Simulation summary

With r2SCAN with HSE06 band edges, we obtain for the point defect H<sub>i</sub> in Li<sub>5</sub>ReO<sub>6</sub> (space group C2/m) (remark: further charges may be stable) a zero-phonon line (ZPL) for hole capture at q = 0 of 2.58 eV, a reorganization energy for hole capture by the q = 0 defect of 0.95 eV, an average phonon energy ⟨ħω⟩ for hole trapping at a defect of charge 0 of 84 meV, a lower limit of the Huang-Rhys parameter for hole capture at q = 0 of 11.3, a classical activation barrier to radiationless hole capture at a centre of charge 0 of 0.69 eV and an emission maximum assuming radiative hole capture by a center of charge 0 of 1.63 eV.